First-principles data

KNa2VO4 in I-42m
functional: GW (G0W0 from PBEsol)
calculated energy gap: 6.99 eV